With DFT (HSE06), we obtain for WSi<sub>2</sub>O<sub>6</sub> [C2/c, #15] (start: HSE06) a band gap of the HSE06 run from which G0W0 starts of 1.96 eV.
With DFT (HSE06), we obtain for Li3As4O12 [C2/m] (start: HSE06) a band gap of the HSE06 run from which G0W0 starts of 1.44 eV.